First-principles data

amorphous GaZnO_x (Ga/Zn = 2/1), Ga atom (bonded to 4 O; 3.78 Å from the defect) at an O vacancy (charge +2; the missing O was bonded to 3 Ga; nearest metals Ga at 2.0 Å, Ga at 2.2 Å, Ga at 2.4 Å, Zn at 3.1 Å and Ga at 3.1 Å) by r²SCAN (remark: not checked against measurements; a learned potential made the glass; without the cell's charged background, about 0.2 eV higher per unit of positive charge; with the core hole its sign may differ) -> Ga 1s XPS binding energy shift (initial-state approximation) referenced to the mean of all Ga sites in the defect-free film 0.09 eV, ΔEB(Ga 1s, initial state) with respect to the same site in the defect-free cell 0.01 eV